Calculated properties

formula & space group & method & result & expt. \\
\hline
Ta2Ru4ZnSi & P4/mmm & hybrid DFT (HSE06) & computed direct gap E_g^dir 0.16 eV & - \\
anatase TiO2 & I41/amd, no. 141 & hybrid DFT (HSE06) & computed energy band gap 3.71 eV & band gap 3.2 eV (anatase, bulk value) \\
BaCa2Cd6P6 & P-31m, no. 162 & DFT (r2SCAN) & magnetization M 0.00 μB/atom & - \\
LiAgGa2S4 & I-4 & r2SCAN+rVV10 & shear modulus μ 22 GPa; Young modulus 60 GPa & - \\